Calculated properties

- ordered NbS₀.₇₅Se₁.₂₅ (P3m1), (0001) biaxial strain, ε = +1.5%: GFN1-xTB (tight binding) (remark: doubtful: the average over energy may be far from the value at the Fermi level itself, and can even change the other way) DOS near EF (about ±0.4 eV) 1.052 states/eV per atom